Simulation summary

[HSE06 on r²SCAN geometries] amorphous Ga2O3, Ga atom (bonded to 5 O; to 4 O without the defect; 3.64 Å from the defect) at an O vacancy holding one H (charge -1; as H on metal; the missing O was bonded to 3 Ga; nearest metals Ga at 1.4 Å, Ga at 1.5 Å, Ga at 2.6 Å, Ga at 2.8 Å and Ga at 3.4 Å) (remark: such values missed their lab check; a learned potential made the glass; the structure isn't a minimum in HSE06; metals trap two of the electrons): ⁷¹Ga QCC (C_Q) = 16.8 MHz
[G0W0@ωB97X-D3(BJ)//ωB97X-D3(BJ)] gaseous GaCl(NMe2)2, name: chlorobis(dimethylamido)gallium: E_B of occupied level 1 (numbered from the HOMO, degenerate levels grouped) = 8.3 eV
[DFT-r2SCAN] non-crystalline In–Ga–Zn oxide with [In]:[Ga]:[Zn] = 3:2:1, 10 O atoms (those within 4 Å of the defect) at an O vacancy (charge +2; the missing O was bonded to 2 In and 1 Ga; nearest metals Ga at 2.1 Å, In at 2.4 Å, In at 2.4 Å, In at 3.5 Å and Ga at 3.7 Å) (remark: not checked against measurements; a learned potential made the glass; without the cell's charged background, about 0.2 eV higher per unit of positive charge): mean initial-state chemical shift in O 1s binding energy with respect to the same sites in the defect-free host = 0.45 eV
[HSE06 ΔSCF on r²SCAN+rVV10 geometries] hydroxylated bixbyite In2O3(111), with 3.4 bridging OH per nm², C atom (in C5HF6O2; bonded to H and 2 C) of reacted hexafluoroacetylacetone (enol) (split into C5HF6O2 (on In) and H (on O)), coverage 0.56 per nm² (remark: its lab check passed, but had no case like this; other products may be lower): C 1s BE (vs. E_vac of the adsorbate-free surface, one-point calibration to experiment) = 289.44 eV
[r²SCAN on r²SCAN+rVV10 geometries] clean (-111) face of HfO2 in the monoclinic phase, Cl atom (bonded to Si, and to Hf of the surface; Cl-Si 2.15 Å, Cl-surface Hf 2.83 Å) of intact adsorbed Si2Cl6, adsorbed at an areal density of 0.76/nm² (remark: at best metastable, as a reacted form is lower): Cl Bader charge (ground state) = -0.73 e, QTAIM charge of Cl in the presence of the core hole, including the hole's charge = -0.04 e, adsorbate's uptake of Bader electrons in response to core ionisation (overstates the charge transfer) = 0.15
[RPBE ΔSCF on r²SCAN+rVV10 geometries] pristine molybdenum (110) substrate, surface Mo atom (bonded to 10 Mo, and to Br of the adsorbate; level with the adsorbate-free surface's top heavy atom; one of 6 alike) beside intact adsorbed TiBr4, adsorbed at an areal density of 0.89/nm² (remark: its lab check passed, but had no case like this; partly dissociated, with a bond stretched by over 18%; at best metastable, as a reacted form is lower): Mo 3d5/2 core-level binding energy relative to E_F (calibrated against one experimental peak) = 227.67 eV, XPS chemical shift of Mo 3d5/2 from the substrate component = -0.22 eV
[LAK on r²SCAN geometries] amorphous In-Ga mixed oxide with a molar In-to-Ga ratio of 1:2, O atom (bonded to 1 In and 2 Ga at 1.82 to 2.52 Å), melt-quench model no. 7, without defects (remark: such values missed their lab check; a learned potential made the glass): ¹⁷O QCC (C_Q) = -4.34 MHz
[ωB97M-V/C-PCM//B3LYP-D4] Cd–Te bond cleavage in Cd(OH)(H2O)2-TeH (a cluster model of CdTe) by H3PO4 in aqueous solution, 3 additional explicit water molecules, 1 M etchant, direct pathway without an adduct, not the lowest path found (remark: this method missed its lab check; the metal has fewer neighbors than in many solids, so may react far more easily than its film; the metal may hold too few waters; ωB97M-V's barriers on metals are below measured ones): activation free energy at 25 °C (largest rise from the reactants or any earlier minimum) = 54.6 kJ/mol
[RPBE] one W adatom on 0.25 ML N/Pt(111) (remark: not checked against measurements; the adatom is metastable, as it's lower once it enters or rearranges the surface; it may sink or react before it hops; the added element's arrangement is assumed): adatom migration barrier for hopping in the most favorable direction = 1.155 eV
[DD-r²SCAN] HfO4Zr (Pc), Sr_{Hf}-Ta_{Hf} associate, ordered phase of the alloy, minimum-energy defect configuration at each q (remark: the spin is unsure; the pair may not be bound; not checked against measurements): P_min (q = -3, E_F at VBM), lowest principal value of the elastic dipole tensor P_ij (P > 0 for expansion) = 12.8 eV, intermediate principal value of the force dipole tensor (elastic dipole, positive for dilation of the crystal) in the -3 charge state, E_F at the valence band top = 20.8 eV, largest principal elastic dipole component, q = -3, Fermi level referenced to and set at the VBM (positive sign for lattice dilation) = 34.2 eV
[r²SCAN ΔSCF on HSE06 geometries] amorphous Al2O3 on an amorphous InGaZnO4 substrate, Al atom (bonded to 3 O at 1.78 to 1.79 Å and 2 F at 1.88 to 1.92 Å; bonded to the added F; 3.6 Å into the amorphous Al2O3 from the interface) at an O vacancy with added 2 F (charge 0; 2.3 Å into the amorphous Al2O3 from the interface) in a stack (remark: atoms' shifts narrowly missed their lab check; one small model of the interface; the frozen core made Al's shifts 12% off in test molecules): ΔE_B(Al 2p) referenced to the average line position inside the a-Al2O3 layer without the defect = 0.58 eV
[HISS] C_i near the SiO2/Si3N4 interface, 1.3 Å into the amorphous SiO2 from interface 2, bonded to 1 N + 1 O + 1 Si at charge +2, bonded to 1 O + 2 Si at charge -2 (remark: one site in one model; shallow levels aren't counted; the defect moves or rebonds away from this site; its depth differs with its charge): stable charge state at the VBM of amorphous Si3N4 = 2 e, stable charge state with the Fermi level at the conduction band minimum of a-Si3N4 = -2 e